Computed values

At the r2SCAN+rVV10 level, Na₃Zn₄InF₁₂ in R3, #146 shows a hole self-trapping energy of 1.62 eV and a depth of the self-trapped hole's level of 3.19 eV.
At the r2SCAN+U level, Sr₁₄Ni₇O₂₇ in Immm, #71 shows a volume of 13.1 Å³ per atom.
At the r2SCAN level, MgHfSi₂Te₆ in R3, #146 shows a volume of 32.1 Å³ per atom.
According to r2SCAN, Cu₂MgTiO₄ in C2/m, #12 has an electron self-trapping energy of 0.05 eV and a depth of the self-trapped electron's level of 0.42 eV.
At the r2SCAN level, MgP₂ in Pna2₁, #33 shows a calculated band gap of 1.55 eV.
At the G0W0@r2SCAN, with the vacuum from r2SCAN level, the (001) face of α-LaB₃O₆ shows an ionisation energy by G0W0 at the most stable face of 8.55 eV and an electron affinity by G0W0 at the most stable face of -0.29 eV.
At the DD-r2SCANH with spin-orbit coupling level, Ga₂S₃ in P3̄m1, #164 shows a calculated band gap of 2.97 eV. When Ga2S3 (Cc) is measured, the band gap is 3.2 eV.
At the rev-vdW-DF2 level, Tl₂SrTe₂ in R3̄m, #166 shows a calculated band gap of 1.05 eV.
According to r2SCAN (on a learned potential's structures, which DFT didn't relax again where its forces were small, with any size correction from that potential's own relaxations), CaNbF₆ in R3̄m, #166 (ion: F, by: vacancy, directions: 3) has a migration barrier for F by vacancies in all three directions of 0.53 eV.
At the r2SCAN+rVV10 level, the (102) face of ZnGa₂GeAs₄ in I4̄2m, #121 shows a surface energy of 0.87 J/m².
According to r2SCAN+U, Y11PdW12O48 in Pm has a bulk modulus of 183 GPa.
At the r2SCAN level, Cu₅Sn₄ in Imm2, #44 shows a density of 8.31 g/cm³, an energy above competing phases of 38 meV/atom, a cohesive energy of 3.58 eV/atom and a states at Fermi level of 0.34 per eV per atom.
According to r2SCAN+U, Y2MoO6 in P2/c has a density of 5.51 g/cm³ and an energy above competing phases of 8 meV/atom.
According to r2SCAN+rVV10, SnP₂N₄ in Cmm2, #35 has a density of 4.17 g/cm³, an energy above competing phases of -157 meV/atom and a cohesive energy of 4.76 eV/atom.
At the r2SCAN level, BaWO₄-II shows a density of 7.18 g/cm³, an energy above competing phases of 35 meV/atom and a cohesive energy of 6.40 eV/atom. Experimentally, BaWO4 (tetragonal, I41/a) has a density of 6.4 g/cm³.
According to r2SCANh, PbCu₁₆Cd₈Si₇Te₈S₂₄ in Cm, #8 has a net magnetic moment of 0.00 μB per atom.